DFT results

scandium iron gallium germanide Sc2FeGa4Ge2 [I4/mmm, tetragonal]
functional: GAM
formation enthalpy: -0.3 eV atom⁻¹

BaNbP2O8 [P-3m1, trigonal], +2.25% [0001]/[1-100] shear strain
functional: PBEsol+DMFT
maximum long-time d-shell magnetic moment in the paramagnetic phase: 0.885 μ_B
max. d-shell μ_inst: 1.487 μ_B

YPdAu4 [Cmcm]
functional: DFT-HSE06
DOS near EF (about ±0.4 eV): 0.269 states/eV per atom
energy difference ΔE with respect to the R3m phase: 16.66 meV per atom

Cu4Cd3GeBi4 [P-43m]
functional: PET-OMAD-S (machine-learned potential)
speed of sound (longitudinal, polycrystalline): 3.052 km s⁻¹
polycrystalline transverse sound velocity: 1.311 km s⁻¹
θD^el: 158.0 K

BaCuAg2In [I4mm], -3% uniaxial strain along [001]
functional: DFT-r2SCAN
average transverse strain: 1.082 %

intermetallic Fe7Al [Fm-3m, cubic]
functional: PET-OMat-S (machine-learned potential)
formation enthalpy: 0.0 eV atom⁻¹

C2H6Zn [P2_1/c, monoclinic]
functional: r2SCAN+D3(BJ)
electron effective mass m*: 0.76 mₑ

MgAu2GeSe4 [I-42m, tetragonal]
functional: DFT-r2SCAN
volume: 25 Å3/atom